Calculated properties

| crystal | system | method | result |
|---|---|---|---|
| reactant complex of the gas-phase ligand exchange NbH3Cp2 + Al(CH3)3 → NbH2(CH3)Cp2 + AlH(CH3)2 | spin multiplicity 1 | ωB97X-D3(BJ) | Nb-H internuclear distance for the bond broken in going from reactants to products 1.76 angstrom; Mayer bond order of the Nb–H bond broken in the reaction 0.67; Al-C internuclear distance for the bond broken in going from reactants to products 1.98 angstrom; Mayer bond order of the Al–C bond broken in the reaction 1.05; r(Nb–C) for the bond made in the reaction 4.00 angstrom; niobium-carbon bond order from Mayer analysis for the bond that the reaction forms 0.00 |
| vapor-phase ligand metathesis of Nb(CH3)3Cl2 with AlH3 giving NbH(CH3)3Cl and AlH2Cl | - | ωB97X-D3(BJ) | new Nb–H bond length in the first product 1.72 angstrom; Mayer's bond order for the new niobium-hydrogen bond in the first-listed product 0.94; Hirshfeld atomic charge of niobium in product 1 0.75 e; r(Al–Cl) for the bond formed in the second product 2.10 angstrom; MBO(Al–Cl) for the new bond in the second product 1.18; Hirshfeld (stockholder) charge on the second product's Al atom 0.52 e |
| gaseous NbH | name: niobium monohydride | ωB97X-D3(BJ) | Nb–H separation 1.781 angstrom |